First-principles data

HSE06 predicts that Zr5TaRu8Ga2 [P2/m] ((100) in-plane biaxial strain of +2.4%) has a theoretical VBM–CBM gap of 0.00 eV.
EAM (force field) predicts that MgTa3Fe8 [R3m] has an atomic volume of 13.4 Å^3/atom.
PBEsol gives ordered K0.75Na0.25NbO3 [Im-3m] ((111) in-plane biaxial strain of -3.6%) an atomic volume of 12.1 Å^3/atom.
HISS predicts that TiNbCo2Cu [P42/mnm] (remark: doubtful: it includes the strain energy of another functional's geometry) has an energy relative to the ordered Pmc21 structure of 5.046 meV/atom.
AM05 gives NaSr2Pb2B3N6 [Fmmm] a CBM effective mass of 0.50 mₑ.
MACE-MPA-0 (machine-learned potential) predicts that Fe4PtPd [F-43m] (+1% [001] uniaxial strain) has an atomic volume of 13.2 Å^3/atom.
PET-OMat-S (machine-learned potential) gives HfSc3Zn2Al6 [R3m] a formation energy per atom of -0.46 eV atom⁻¹.
r2SCAN predicts that SrMg2P2O8 [P-3] has an elastic modulus C33 of 115.7 GPa, an elastic modulus C44 of 27.05 GPa, a ν (Hill average) of 0.342, a polycrystalline P-wave velocity of 6.453 km/s, a transverse wave speed c_T in a polycrystalline solid of 3.160 km/s and a Debye temperature (elastic) of 435.7 K.
MACE-MPA-0 (machine-learned potential) predicts that Ca2NiGe2 [C2/m] has an atomic volume of 21.0 Å^3/atom.
optPBE-vdW gives WMo2Al8 [C2/m] a density of electronic states g(E) within roughly 0.4 eV on either side of the Fermi level of 0.195 states/eV per atom.
PET-MAD-S 1.6 (machine-learned potential) gives Cs2MgSnS4 [I-42m] an atomic volume of 30.1 Å^3/atom.
HSE06 gives PtCd2Ag2 [Cm] an atomic volume of 18.0 Å^3/atom.
PET-OMAD-S (machine-learned potential) predicts that Cd2Pb4Se3S3 [P1] (remark: without LO-TO splitting) has a maximum zone-center phonon frequency (no LO-TO splitting) of 212 cm⁻¹.
PBEsol gives Ba6Ni5O15 [R32] (+1% biaxial strain in the (10-10) plane) an atomic volume of 13.7 Å^3/atom.
HSE06 predicts that digallium pentatelluride [C2/m] (remark: doubtful: it includes the strain energy of another functional's geometry) has a formation energy per atom of -0.02 eV atom⁻¹.
HSEsol gives Mg7P3 [P63mc] a density of electronic states g(E) within roughly 0.4 eV on either side of the Fermi level of 0.277 states/eV per atom.